At the TASK level, near-interfacial V_O defect with one H atom added, a-HfO₂ on a-SiO₂ (1.2 angstroms inside the HfO₂ (amorphous) from interface 1) (remark: one site in one model; the passivant doesn't stay bonded at the defect; includes a wider rearrangement of the stack; the same calculation in HSE06 missed its lab check) shows an E_t − E_v (+3/+1), a-HfO₂ of 2.55 eV.